First-principles data

NH₃ adsorption complex on clean Ta(110), not dissociated, surface concentration 0.81E14 cm-2 by RPA@PBEsol//r2SCAN+rVV10 (remark: not checked against measurements) => adsorption energy, defined as E(adsorbate/surface) − E(surface) − E(free adsorbate) -1.03 eV
MeCpH adsorbed on Si-terminated PtSi(011) (axes b < a < c), MeCpH: 1-methylcyclopentadiene by optB88-vdW//rev-vdW-DF2 (remark: the same calculation in rev-vdW-DF2 missed its lab check) => energy of adsorption (negative = exothermic) -2.18 eV, formation energy ΔE_f with respect to gaseous CH₄ and H₂ 4.27 eV
OH on H-terminated Si(111), all top-layer Si dangling bonds capped by H, not dissociated, surface concentration 0.87E14 cm-2 by ωB97M-V//r2SCAN+rVV10 (remark: not checked against measurements; a bond of the surface opens) => adsorption energy, defined as E(adsorbate/surface) − E(surface) − E(free adsorbate) -2.03 eV
1,3-dimethylimidazol-2-ylidene adsorbed on amorphous Al2O3 with 7.2 OH per nm², not dissociated, surface concentration 0.90E14 cm-2 by HSE06-D3//r2SCAN+rVV10 (remark: not checked against measurements; one small patch, and a learned potential made the glass; the surface is metastable, as it has a lower form) => adsorption energy, defined as E(adsorbate/surface) − E(surface) − E(free adsorbate) -1.89 eV
Zr(OiPr)4 adsorbed on α-cristobalite SiO2(101) with 4.9 single silanols per nm², not dissociated, surface concentration 0.61E14 cm-2 by HSE06-D3//r2SCAN+rVV10 (remark: the same calculation in r2SCAN+rVV10 missed its lab check; counts from the monomer, though the vapour can be largely dimers; at best metastable, as a reacted form is lower in r2SCAN+rVV10) => adsorption energy, defined as E(adsorbate/surface) − E(surface) − E(free adsorbate) -1.62 eV
N₂O on an initially clean (100) surface of MgO, not dissociated, surface concentration 0.71E14 cm-2 by ωB97M-V//r2SCAN+rVV10 => adsorption energy, defined as E(adsorbate/surface) − E(surface) − E(free adsorbate) -0.34 eV
RuO₄/H/Si₀.₅Ge₀.₅(100)-(2×1) with 1 ML H, i.e. one H per surface dimer atom, not dissociated, surface concentration 0.82E14 cm-2 by r2SCAN+rVV10 (remark: not checked against measurements; the gap nearly closes, so it's sensitive to the cell and method; one random arrangement of the alloy; at best metastable, as a reacted form is lower in r2SCAN+rVV10; a bond of the surface opens) => adsorption energy, defined as E(adsorbate/surface) − E(surface) − E(free adsorbate) -3.27 eV
O₂ adsorbed on the clean m-HfO₂(-111) surface, not dissociated, surface concentration 0.76E14 cm-2 by HSE06-D3//r2SCAN+rVV10 (remark: not checked against measurements) => adsorption energy, defined as E(adsorbate/surface) − E(surface) − E(free adsorbate) -0.19 eV
Ir(EtCp)(cod) adsorbed on Ir(111) precovered with 1.2 (EtCp) per nm², 1.61 nm² cell, cod: 1,5-cyclooctadiene by optB88-vdW//rev-vdW-DF2 (remark: the same calculation in rev-vdW-DF2 missed its lab check on clean surfaces) => energy of adsorption (negative = exothermic) -1.64 eV
O₂ adsorption complex on clean Rh(111), not dissociated, surface concentration 1.01E14 cm-2 by r2SCAN+rVV10 (remark: this method missed its lab check) => adsorption energy, defined as E(adsorbate/surface) − E(surface) − E(free adsorbate) -1.69 eV
H₂O/monolayer WSe₂, freestanding, not dissociated, surface concentration 0.66E14 cm-2 by rev-vdW-DF2//r2SCAN+rVV10 (remark: not checked against measurements) => adsorption energy, defined as E(adsorbate/surface) − E(surface) − E(free adsorbate) -0.12 eV
CH₃OH adsorbed on a (0001) ruthenium surface already carrying 1.3 ethylcyclopentadienyl ligands per square nanometer, slab area 1.59 × 10⁻¹⁴ cm² per cell by r2SCAN+rVV10//rev-vdW-DF2 (remark: the same calculation in rev-vdW-DF2 missed its lab check on clean surfaces) => energy of adsorption (negative = exothermic) -0.80 eV
SiMe3Cl adsorbed on amorphous Si3N4 with 4.3 NH2 and 4.3 NH per nm², not dissociated, surface concentration 0.86E14 cm-2 by HSE06-D3//r2SCAN+rVV10 (remark: not checked against measurements; one small patch, and a learned potential made the glass; the surface is metastable, as it has a lower form) => adsorption energy, defined as E(adsorbate/surface) − E(surface) − E(free adsorbate) -0.63 eV
HBr(ads) on TiN(111) with NH termination, one NH on every next nitrogen lattice site, not dissociated, surface concentration 1.08E14 cm-2 by vdW-DF2 (remark: not checked against measurements; an idealized termination; at best metastable, as a reacted form is lower in r2SCAN+rVV10) => adsorption energy, defined as E(adsorbate/surface) − E(surface) − E(free adsorbate) -0.26 eV
Al(dmap)(CH3)2 adsorbed on Al-terminated θ-CuAl2(001), dmap: 1-dimethylamino-2-propoxide by optB88-vdW//rev-vdW-DF2 (remark: the same calculation in rev-vdW-DF2 missed its lab check) => energy of adsorption (negative = exothermic) -1.77 eV, reaction energy of formation from solid aluminum and the gases CH₄, H₂O, NH₃ and H₂ 2.13 eV
HF on p(2×1)-O/Mo(110), 0.5 ML O in threefold hollows, not dissociated, surface concentration 0.89E14 cm-2 by rev-vdW-DF2 (remark: not checked against measurements; at best metastable, as a reacted form is lower in r2SCAN+rVV10) => adsorption energy, defined as E(adsorbate/surface) − E(surface) − E(free adsorbate) -0.40 eV
GaMe3 adsorbed on bare θ-TaN(0001), ending in Ta, not dissociated, surface concentration 1.12E14 cm-2 by r2SCAN+rVV10 (remark: this method missed its lab check; the surface is metastable, as it has a lower form; at best metastable, as a reacted form is lower in r2SCAN+rVV10) => adsorption energy, defined as E(adsorbate/surface) − E(surface) − E(free adsorbate) -2.54 eV
SiH₄ on a GaAs(110) slab terminated by one OH per top Ga atom and one H per top As atom, not dissociated, surface concentration 0.74E14 cm-2 by HSE06-D3//r2SCAN+rVV10 (remark: not checked against measurements; the surface is metastable, as it has a lower form) => adsorption energy, defined as E(adsorbate/surface) − E(surface) − E(free adsorbate) -0.28 eV
CpH adsorbed on Si-terminated TiSi(210) (axes b < c < a) by optB88-vdW//rev-vdW-DF2 (remark: the same calculation in rev-vdW-DF2 missed its lab check) => energy of adsorption (negative = exothermic) -0.93 eV, formation energy ΔE_f with respect to gaseous CH₄ and H₂ 5.05 eV
CH3Cl adsorbed on Si-terminated NbSi2(10-12) by optB88-vdW//rev-vdW-DF2 (remark: the same calculation in rev-vdW-DF2 missed its lab check) => energy of adsorption (negative = exothermic) -0.44 eV, formation energy E_f with respect to gaseous CH₄, HCl and H₂ 0.39 eV
TiCl4 adsorbed on bare rutile SnO2(110), coverage 0.78 per nm², intact by rev-vdW-DF2//r2SCAN+rVV10 (remark: not checked against measurements; partly dissociated, with a bond stretched by over 18%; depends on the slab's thickness; at best metastable, as a reacted form is lower in r2SCAN+rVV10) => adsorption energy, defined as E(adsorbate/surface) − E(surface) − E(free adsorbate) -1.63 eV
In(EtCp) adsorbed on bare Cu(111), not dissociated, surface concentration 1.14E14 cm-2 by vdW-DF2 (remark: the same calculation in r2SCAN+rVV10 missed its lab check) => adsorption energy, defined as E(adsorbate/surface) − E(surface) − E(free adsorbate) -0.68 eV
PCl₃/hydroxylated anatase TiO₂(001), terminal OH density 4.7 nm⁻², not dissociated, surface concentration 0.78E14 cm-2 by rev-vdW-DF2//r2SCAN+rVV10 (remark: not checked against measurements; the real surface's reconstruction is left out) => adsorption energy, defined as E(adsorbate/surface) − E(surface) − E(free adsorbate) -0.44 eV
Ti(NMe2)4 adsorbed on a free sheet of graphene, coverage 0.77 per nm², intact by rev-vdW-DF2//r2SCAN+rVV10 (remark: not checked against measurements) => adsorption energy, defined as E(adsorbate/surface) − E(surface) − E(free adsorbate) -0.62 eV
SiCl4 adsorbed on Ge(110), with one H on each top Ge atom, coverage 0.74 per nm², intact by ωB97M-V//r2SCAN+rVV10 (remark: not checked against measurements) => adsorption energy, defined as E(adsorbate/surface) − E(surface) − E(free adsorbate) -0.36 eV
Mo(CO)6 adsorbed on hydroxylated bixbyite Y2O3(111), with 3.1 bridging OH per nm², coverage 0.52 per nm², intact by HSE06-D3//r2SCAN+rVV10 (remark: not checked against measurements; a bond of the surface opens) => adsorption energy, defined as E(adsorbate/surface) − E(surface) − E(free adsorbate) -1.78 eV
TaCl₅/hydroxylated m-ZrO₂(-111), bridging OH density 4.5 nm⁻², not dissociated, surface concentration 0.75E14 cm-2 by r2SCAN+rVV10 (remark: not checked against measurements; a bond of the surface opens) => adsorption energy, defined as E(adsorbate/surface) − E(surface) − E(free adsorbate) -2.95 eV
SiH4 adsorbed on fluorinated wurtzite ZnO(0001), with 5.6 bridging F per nm², coverage 0.92 per nm², intact by r2SCAN+rVV10 (remark: not checked against measurements; the slab has an unscreened polarization field; a bond of the surface opens) => adsorption energy, defined as E(adsorbate/surface) − E(surface) − E(free adsorbate) -0.51 eV
HBr on an initially clean (110) surface of NiAl, not dissociated, surface concentration 1.08E14 cm-2 by vdW-DF2 (remark: the same calculation in r2SCAN+rVV10 missed its lab check; at best metastable, as a reacted form is lower in r2SCAN+rVV10) => adsorption energy, defined as E(adsorbate/surface) − E(surface) − E(free adsorbate) -0.24 eV
SiPh(OMe)3 adsorbed on bare W(110), coverage 0.67 per nm², intact by vdW-DF2 (remark: the same calculation in r2SCAN+rVV10 missed its lab check) => adsorption energy, defined as E(adsorbate/surface) − E(surface) − E(free adsorbate) -1.69 eV
SiF2 adsorbed on Si-terminated IrSi(011) (axes b < a < c) by optB88-vdW//rev-vdW-DF2 (remark: the same calculation in rev-vdW-DF2 missed its lab check) => energy of adsorption (negative = exothermic) -2.75 eV, formation energy E_f with respect to gaseous HF, SiH₄ and H₂ -3.94 eV
Ni(CO)₄ on the Ni/Si-terminated (111) surface of NiSi at an initial H coverage of 2.6 atoms nm⁻², slab area 1.16 × 10⁻¹⁴ cm² per cell by optB88-vdW//rev-vdW-DF2 (remark: the same calculation in rev-vdW-DF2 missed its lab check on clean surfaces; an adsorbed state may be short-lived) => energy of adsorption (negative = exothermic) -0.83 eV, change in adsorbate binding energy from the clean surface (positive = weakened, negative = strengthened) 0.26 eV